Calculated properties

* monoclinic Ag4 Pd3 (C2/m, No. 12): r2SCAN meta-GGA ⟨ε$_2$^inter⟩ (800–2500 nm) 24
* orthorhombic Cu1 Na1 S3 Ti1 (Pnma, No. 62): r2SCAN meta-GGA average net Bader charge per Na atom 0.88 e, average net Bader charge per Cu atom 0.44 e, average net Bader charge per Ti atom 1.85 e, average net Bader charge per S atom -1.06 e
* tetragonal Au4 Ba2 In3 Sn1 (P$\bar{4}$m2, No. 115), Mössbauer signal from 119Sn nuclei: r2SCAN meta-GGA isomeric shift of Sn referred to CaSnO$_3$ or SnO$_2$ 2.11 mm/s, tin quadrupole splitting Δ 0.81 mm/s, tin electric field gradient (V$_{zz}$) -9.78 ×10²¹ V/m², quadrupole asymmetry parameter for tin 0.00
* monoclinic Eu2 O7 Si2 (P2$_1$/c, No. 14): r2SCAN meta-GGA average net Bader charge per Eu atom 2.19 e, average net Bader charge per Si atom 3.31 e, average net Bader charge per O atom -1.57 e
* monoclinic Au2 Mg1 Ni1 O6 (C2/c, No. 15): r²SCAN+U mean atomic volume 12 Å3/atom
* K6ZnBi5 (Pmmn): r²SCAN+rVV10 Bi 6p orbital occupancy per atom 4.0, occupied Bi 6p band centre relative to E$_F$ -1.55 eV
* trigonal Cd1 Cl9 Mn2 Tl3 (P$\bar{3}$m1, No. 164): r²SCAN+U+rVV10 minimum manganese–chlorine bond distance d$_{min}$ 2.49 Å, minimum cadmium–chlorine bond distance d$_{min}$ 2.58 Å, minimum thallium–chlorine bond distance d$_{min}$ 3.55 Å
* trigonal O6 Ra1 Ru1 Te1 (P312, No. 149): r2SCAN meta-GGA minimum tellurium–oxygen bond distance d$_{min}$ 1.95 Å, minimum ruthenium–oxygen bond distance d$_{min}$ 2.00 Å, minimum radium–oxygen bond distance d$_{min}$ 2.78 Å